{"compound": "Sr2PbO4", "space_group": "P21/m, No. 11", "method": "r²SCAN", "electron effective mass [m0]": 0.53}
{"compound": "MgZn2In2O6", "space_group": "R3m, No. 160", "method": "r²SCAN", "electron effective mass [m0]": 0.25}